Compound; Space group; Functional; Harmonic average of the effective mass of holes over crystal directions [m_0]; Formation energy referenced to the Cm phases of Ga4AlP4As and In4AlP4As [meV per atom]
InGa3AlP4As; Cm, monoclinic; PBEsol; 0.210; 7.364